Within r²SCAN, LiSrCuO₂ (P2/c, #13) is found to have a theoretical direct band gap of 2.77 eV.

Within r²SCAN, MnRh₃Zn₃ (R3̄m, #166) is found to have a shortest Rh–Zn distance of 2.55 angstrom and a shortest Mn–Rh distance of 2.57 angstrom.

BaSrIn₆ (Pmm2, #25) was studied in r²SCAN, where its dip position in the reflection spectrum equals 570 nm and its reflectance R(λ_dip) equals 62 %.

Within r2SCAN with spin–orbit coupling, Rb₂SiSe₄ (C2/m, #12) is found to have a VB spin splitting of 0.00 meV, an α (VB spin splitting) of 0.00 eV Å, a conduction-electron spin splitting of 0.00 meV and a coefficient α of the linear-in-k spin splitting in the conduction band of 0.00 eV Å.

Within r2SCAN+U+rVV10, TiIBr₂ (Amm2, #38) is found to have an electron m* (∥ a) of 3.3 m_e, a me*[001] of 12 m_e and a me* along b of 28 m_e.

Within r²SCAN, Y₂CuAuO₄ (P6̄m2, #187) is found to have a principal EFG component Vzz at the Y site of 12.5 ×10²¹ V/m², an EFG asymmetry parameter η at the Y site of 0.00, a principal EFG component Vzz at the Cu site of -9.07 ×10²¹ V/m², an EFG asymmetry parameter η at the Cu site of 0.00, a Cu quadrupolar coupling magnitude of 48.2 MHz and a highest ν_NQR(Cu) of 24.1 MHz.

In₂SbP (P4̄m2, #115) was studied in r2SCAN+rVV10, where its formation energy per atom equals -0.23 eV per atom.

Within r2SCAN with spin–orbit coupling, Fe₃Ni (P2/m, #10) is found to have a μ_orb of Ni (spins ∥ [1 0 −0.06]) of 0.062 μB and a Ni orbital moment for magnetization along the b axis of 0.050 μB.

Within r²SCAN, Na₃IrCl₆ (P2₁/c, #14) is found to have a volume of 22.2 A^3/atom.

Fr2Mg2Po3 (C2/m) was studied in r2SCAN+rVV10 shifted to the HSE06 gap, where its refractive index in the long-wavelength limit equals 2.36, its ε_inf equals 5.56, its real part of the complex refractive index at 589 nm equals 2.65, its birefringence in the long-wavelength limit equals 0.017, its birefringence at 589 nm equals 0.184 and its energy at which direct absorption first reaches 1 per micrometre equals 2.07 eV.

Ta3Mo2Mn (Cmmm) was studied in r²SCAN, where its shortest Ta–Mn distance equals 2.67 angstrom and its shortest Ta–Mo distance equals 2.73 angstrom.

C₁₅H₁₇ClN₂O (P1̄, #2) was studied in r2SCAN+rVV10, where its electron effective mass along a direction 6° from [100] equals 6.6 m_e and its electron effective mass at 8° from c* equals 27 m_e.

Within r²SCAN, Ni₉InAl₂ (P4/mmm, #123) is found to have a number of 3p electrons per aluminum atom in filled states of 2.4 and an Al 3p-band center vs. EF (occupied states) of -4.32 eV.

K₃CeU₂Te₆ (C2/m, #12) was studied in r2SCAN+rVV10, where its electron band mass equals 8.60 m_e.

Mg₃Au₄Ga₂ (C2/m, #12) was studied in r²SCAN, where its reflectance at 450 nm equals 70 %, its reflectance at 550 nm equals 69 %, its reflectance at 633 nm equals 72 % and its reflectance at 650 nm equals 72 %.

hexagonal rhenium diboride (P6₃/mmc, #194) was studied in r²SCAN, where its average QTAIM atomic volume of Re equals 13.2 Å3 and its average QTAIM atomic volume of B equals 7.0 Å3.

Within r2SCAN+rVV10, Fr2NpCl6 (P-3m1) is found to have a formation energy per atom of -2.37 eV per atom.

Within r²SCAN, PtGeSb (P21/c) is found to have a bulk modulus of 122 GPa.

RbSnClF₂ (Cm, #8) was studied in HSE, where its theoretical energy band gap equals 4.48 eV.

Within r²SCAN, CrNiRuRh (Pmmm, #47) is found to have a C44 of 157 GPa, a C55 of 155 GPa and a C66 of 145 GPa.

Within r²SCAN, Eu3GdV4O16 (C222) is found to have a Nv at 300 K of 7.5e+20 per cm³, a splitting between the top valence band and the next same-spin band of 0.00 eV and a depth of the opposite-spin valence-band top below the VBM of 0.28 eV.

Within r²SCAN, GdCo₂In (Pmma, #51) is found to have a PDOS(EF) of gadolinium 5d orbitals per eV per atom of Gd of 0.55, a PDOS(EF) of gadolinium 4f orbitals per eV per atom of Gd of 0.020, a PDOS(EF) of cobalt 3d orbitals per eV per atom of Co of 0.67, a PDOS(EF) of indium 5s orbitals per eV per atom of In of 0.028 and a PDOS(EF) of indium 5p orbitals per eV per atom of In of 0.28.

NaMgCoH₆ (F4̄3m, #216) was studied in r²SCAN, where its density-of-states mass of conduction electrons equals 1.4 m_e, its effective density of states for electrons at T = 300 K equals 4.2e+19 per cm³, its splitting between the lowest and second-lowest conduction bands equals 2.59 eV, its hole effective mass equals 17 m_e and its energy offset between the first and second valence bands equals 0.00 eV.

Within r²SCAN, 99Ru Mössbauer spectroscopy of Sc₅Ru₄Pd (P4/mmm, #123) is found to have an average isomer shift relative to Ru metal of -0.12 mm/s.